Compound	Symmetry	System	Method	Calculated band gap [eV]
Pb4S3Se	Cmmm	-1.5% biaxial strain in the (001) plane	HSE06	0.72